Calculated properties

Crystal & Space group & Case & Functional & Remark & Result \\
\hline
α-cristobalite SiO₂(101) with a single-silanol density of 4.9 nm⁻² & - & band of the O-H stretch of hydrogen-bonded OH bonded to Si (the lower in wavenumber of 2 such; one mode per cell) at the reacting site after the step O-H* + HfCp(NMe2)3 → O-Hf(C5H5)(NMe2)2* + HNMe2, in-plane cell area of 1.6 nm² & DFT-PBEsol & not checked against measurements; the product may have lower forms; rough, from few k-points & IR intensity per cell summed over both in-plane directions 1600 km/mol \\
polar orthorhombic HfO₂ & Pca2₁, orthorhombic & Fe diffusing interstitially, path: the lowest for long-range travel along one line, charge +3 & DFT-r2SCAN & a change of spin could lower the barrier; not checked against measurements & activation barrier for hopping 3.11 eV \\
wurtzite CoO(0001) with 5.7 bridging OH per nm² (a model of native cobalt oxide) & - & reaction O-H* + Hf(OiPr)4 → O-Hf(OiPr)3* + iPrOH (Hf(OiPr)4 = tetraisopropoxohafnium), 1.40 nm² surface unit cell, gas-phase pressure of 10 Pa & transition-state theory on r2SCAN+rVV10 & not checked against measurements & k_B T² d ln k_des/dT for the gaseous product at 250 °C 0.49 eV; log₁₀ of the Arrhenius prefactor for desorption of the gaseous reaction product, in s⁻¹, at 250 °C 17.1; log10(k_des/s⁻¹) of the gaseous product at 250 °C 12.3 \\
Ag on the Co site at the Σ11 (113)[11̄0] symmetric tilt grain boundary in fluorite CoSi₂ & - & 1 solute atom per 0.94 nm² & DFT-PBEsol & not checked against measurements & segregation energy at the most stable site, relative to a substitutional site in bulk CoSi₂ (negative = favorable segregation) -0.76 eV \\
the reaction CHCHCHCHCCH* + O* → CHCCHCHCCH* + OH* on Mo(111) & - & - & optB88-vdW//rev-vdW-DF2 & the same calculation in rev-vdW-DF2 missed its lab check & ΔE‡ from the separately adsorbed reactants 1.43 eV \\
Ru(0001)-(2×2) with 0.25 ML of O in hcp sites & - & C atom (in C6H18N3Si; bonded to 3 H and N; one of 6 alike) of reacted SiH(NMe2)3 (split into C6H18N3Si (on O) and H (on Ru)), adsorbed at an areal density of 0.99/nm² & PBEsol ΔSCF on r2SCAN+rVV10 geometries & its lab check passed, but had no case like this; other products may be lower; the hole is probably overscreened in this small cell & C 1s XPS peak position on a Fermi-referenced binding-energy scale calibrated with one measured line 286.09 eV \\
amorphous InGaZnO4 & - & O atom (bonded to 2 Ga and 2 Zn; to 2 Ga and 1 Zn without the defect; 3.40 Å from the defect) at interstitial H (charge +1; as a hydroxyl; nearest metals Zn at 2.5 Å, In at 2.6 Å, Ga at 3.0 Å, In at 3.0 Å and In at 3.2 Å) & DFT-r2SCAN & not checked against measurements; a learned potential made the glass; includes a lasting rearrangement of the glass; without the cell's charged background, about 0.2 eV higher per unit of positive charge; with the core hole its sign may differ & O 1s binding energy shift in the initial-state approximation, relative to the O mean in the pristine film 0.64 eV; initial-state chemical shift of the O 1s XPS binding energy from the same atom's defect-free value 0.66 eV \\
hexagonal La₂O₃ & - & Y-for-La substitution, net magnetization 0 μB (q = 0), 1 μB (q = -1) & DD-r2SCAN & from an extrapolated curve; such values missed their lab check & ΔE_rel at q = -1, initial geometry q = 0 0.90 eV; Huang–Rhys factor on the q = -1 potential energy surface, starting from the q = 0 structure 30 \\
gas-phase reaction CH3CH2OH + Si(OCH3)(OSiH3)3 → Si(OH)(OSiH3)3 + CH3CH2OCH3 & - & second reactant: a molecular model of a methoxy group; surface modeled: silica & r2SCAN-D4//ωB97X-D3(BJ) & not checked against measurements & enthalpic barrier at 298 K from infinitely separated reactants along the singlet reaction path 239.0 kJ/mol \\
the gas-phase ligand exchange Ir(MeCp)(cod) + Al(CH3)3 → Ir(CH3)(cod) + Al(MeCp)(CH3)2 & - & cod: 1,5-cyclooctadiene & ωB97M-V//ωB97X-D3(BJ) & - & Eckart tunneling correction factor for the highest transition state at 100 °C 1; Eckart tunneling correction factor for the highest transition state at 200 °C 1; Eckart tunneling correction factor for the highest transition state at 300 °C 1; Eckart tunneling correction factor for the highest transition state at 400 °C 1 \\
Pca2₁ ZrO₂ with Y on 6.25% and Nb on 6.25% of the cation sites & - & no applied stress, one SQS realization with cell contents Zr₂₈Y₂Nb₂O₆₄ & DFT-HSE06 & not checked against measurements & calculated bandgap energy (counting any defect levels) 4.79 eV \\
pristine (111) facet of Rh & - & ordered monolayer of the thiol C18H38S (R-SH → RS* + ½ H2, R = octadecyl), 4.6 molecules/nm², 2 per cell & rev-vdW-DF2 & this kind of calculation missed its lab check; such changes were mostly too negative & work function shift ΔΦ on coating -1.73 eV \\